Simulation summary

compound, system, method, remark, E(initial) w.r.t. isolated passivated site (q = 0) + gas-phase H₂S [eV], E(TS) w.r.t. isolated passivated site (q = 0) + gas-phase H₂S [eV]
a Si dangling bond (backed by three O) near the interface of SiO2 on the polar faces of 4H-SiC, "4.6 Å into the amorphous SiO2 from interface 1, the Si face, (0001), of 4H-SiC against SiO2, total charge 0, reaction: Si-H + H2S → Si-SH + H2", HISS, one path at one site in one model; an end point may not be fully relaxed; not checked against measurements, 0.40, 2.65